Computed values

Q: What does DFT-r2SCAN give for rock-salt tin antimonide (space group Fm-3m)?
A: The lowest principal plasma energy is 8.68 eV, the α_sol (flat surface) is 16 %, the negative of the ratio of the real to the imaginary part of the permittivity at 633 nm is 1.35, the optical reflectivity at a wavelength of 633 nm is 83 % and the luminous transmittance in daylight (10 nm film) is 14 %.

Task: estimate the DFT-PBEsol result for PdAs (space group Fm-3m) (wavelength: 532, thickness: 10).
Answer: lowest principal plasma energy 8.92 eV, intermediate-to-maximum principal plasma frequency ratio 1, optical reflectivity at a wavelength of 532 nm 82 %, negative of the ratio of the real to the imaginary part of the permittivity at 532 nm 2.52, CIELAB L* 93 and colour coordinate a* -1

Task: estimate the DFT-r2SCAN result for ThB2C2 (space group P4/mbm).
Answer: lowest principal plasma energy 4.60 eV, α_sol (flat surface) 47 %, negative of the ratio of the real to the imaginary part of the permittivity at 633 nm 0.20, optical reflectivity at a wavelength of 633 nm 46 %, luminous transmittance in daylight (10 nm film) 52 % and polarised reflectance contrast ΔR at 633 nm 17 points

Q: What does DFT-PBE give for CsCl-type ZrCu (wavelength: 633, thickness: 10)?
A: The lowest principal plasma energy is 4.91 eV, the lowest plasmon energy ħω_pl is 13.02 eV, the optical reflectivity at a wavelength of 633 nm is 59 %, the negative of the ratio of the real to the imaginary part of the permittivity at 633 nm is 0.44, the CIELAB L* is 78 and the colour coordinate a* is 1.

Q: What does DFT-PBE give for Mg4Pt4Ga (space group I4/mmm) (wavelength: 633, thickness: 10)?
A: The lowest principal plasma energy is 3.73 eV, the optical reflectivity at a wavelength of 633 nm is 66 %, the negative of the ratio of the real to the imaginary part of the permittivity at 633 nm is 0.70, the CIELAB L* is 81, the colour coordinate a* is 2 and the CIE 1976 colour parameter b* is 6.

Task: estimate the DFT-r2SCAN result for Rb3I2 (space group R-3m).
Answer: lowest principal plasma energy 0.06 eV, α_sol (flat surface) 78 %, negative of the ratio of the real to the imaginary part of the permittivity at 633 nm 0.03, optical reflectivity at a wavelength of 633 nm 17 %, polarised reflectance contrast ΔR at 633 nm 48 points and intermediate-to-maximum principal plasma frequency ratio 1

Q: What does DFT-r2SCAN give for MgPo6Te2 (space group P4/nmm)?
A: The lowest principal plasma energy is 0.06 eV, the α_sol (flat surface) is 10 %, the negative of the ratio of the real to the imaginary part of the permittivity at 350 nm is 3.39, the optical reflectivity at a wavelength of 350 nm is 83 %, the luminous transmittance in daylight (10 nm film) is 40 % and the polarised reflectance contrast ΔR at 350 nm is 8 points.

Task: estimate the DFT-PBE result for Li2CaGe2 (space group I4/mmm) (wavelength: 633, thickness: 10).
Answer: lowest principal plasma energy 3.01 eV, lowest plasmon energy ħω_pl 13.08 eV, negative of the ratio of the real to the imaginary part of the permittivity at 633 nm 0.00, CIELAB L* 76 and width of the energy window where the principal components of Re ε differ in sign 0.00 eV